DFT results

* SrCuSF (P4/nmm), Se atom occupying a F lattice site (SeF), 1 out of 8: r2SCAN meta-GGA (remark: doubtful: the moment doesn't fit the electron count, so bands are partly filled on this k-mesh) net spin moment of the cell 0.897 μB, largest spin moment on one atom 0.108 μB
* Ba2Mg3Si4 (C2/m), Al substituting for Mg (site 2 of 3), 16.7% Al: DFT (PBEsol) density of states within about 0.4 eV of the Fermi level 0.319 states/eV per atom
* Mg<sub>2</sub>PdAu<sub>6</sub> (C2/m): DFT (PBEsol) density of states within about 0.4 eV of the Fermi level 0.289 states/eV per atom
* Rb<sub>2</sub>AgAuH<sub>6</sub> (I4/mmm), (100) surface plane, thickness t = 5.8 Å: LAK ionization energy 5.05 eV
* Hf<sub>4</sub>GaN<sub>2</sub> (P2<sub>1</sub>/m), neutral missing Hf atom (VHf) (3-fold site), 28-atom cell, chemical potentials of the pure elements: vdW-DF2 (remark: doubtful: it includes the strain energy of another functional's geometry) formation energy 0.76 eV
* ordered La<sub>2</sub>S<sub>0.5</sub>Se<sub>2.5</sub> (Immm): DFT (PBEsol) volume 30.3 Å³ per atom
* V<sub>2</sub>W (P-3m1), (10-10) surface plane, thickness t = 11.0 Å: SevenNet-l3i5 (machine-learned potential) surface energy 3.03 J/m²
* Al<sub>7</sub>NAs<sub>6</sub> (R3), Hg atom occupying an Al lattice site (HgAl) (site 1 of 3), 1 out of 21: HSE06 hybrid DFT computed widest gap near the Fermi level 1.901 eV, computed gap between filled and empty levels 0.000 eV
* Fe<sub>2</sub>Zr<sub>3</sub>Si<sub>4</sub>, slab model of the (010) surface, ~8 Å thick, indexed on the ordered crystal's axes, outermost Fe replaced by Cu: r2SCAN meta-GGA computed band gap 0.00 eV
* Mn<sub>3</sub>Pd<sub>7</sub> (C2/m), (100) surface plane, thickness t = 13.6 Å: HSE06 hybrid DFT (remark: not the ground state) computed band gap 0.00 eV
* Y<sub>4</sub>AgZn (P4/mmm): SOGGA density of states within about 0.4 eV of the Fermi level 1.239 states/eV per atom
* KBO2 (R-3c), Ge substituting for B, 1 in 12: HSE06 hybrid DFT substitution energy 4.56 eV